When Ag2 F2 O1 (space group C2/m) is calculated with r2SCAN shifted to the HSE06 gap, the refractive index n (λ → ∞) is 2.09, the electronic dielectric constant is 4.35, the n(589 nm) is 3.02, the optical birefringence (λ → ∞) is 0.519, the Δn at 589 nm is 2.307 and the photon energy hν at the 1 per micron onset of direct absorption is 1.79 eV. When TiTaAu (space group P4/nmm) is calculated with r²SCAN, the ⟨ε2^inter⟩ (800–2500 nm) is 28. When Au4 P2 Sr3 (space group C2/m) is calculated with r²SCAN, the principal component of the electric field gradient at the phosphorus site is -5.69 ×10²¹ V/m² and the asymmetry parameter η of the P EFG tensor is 0.26. When Ag2 Ca3 Sb4 Zn2 (space group P-3m1) is calculated with r2SCAN+rVV10 (remark: metallic, and in good metals electrons carry most of the heat), the bulk modulus divided by modulus of rigidity is 2.03, the longitudinal sound velocity is 3.91 km/s, the transverse elastic wave velocity vt is 2.13 km/s, the mean sound speed is 2.38 km/s, the Debye temperature θD is 241 K and the theoretical minimum κL is 0.53 W m⁻¹ K⁻¹.